Simulation summary

According to r2SCAN+rVV10, the ligand transfer F* + Si(CH3)3(NMe2) → NMe2* + SiF(CH3)3, which hands NMe2 to a top Zr atom (originally bonded to 5 F and 3 O) on ZrO2(-111) (monoclinic, fluorinated surface, 18.0 F/nm²) (surface unit cell of 1.33 nm²) (remark: the starting site has a lower form; the surface is metastable, as it has a lower form) has a N-Zr distance at the transition state (a bond that the reaction forms) of 2.22 Å, a Si-F distance at the transition state (a bond that the reaction forms) of 1.85 Å, a Si-N distance at the transition state (a bond that the reaction breaks) of 2.24 Å, a F-Zr distance at the transition state (a bond that the reaction breaks) of 2.12 Å and a lower bound on the transition state's imaginary frequency of 128 cm-1.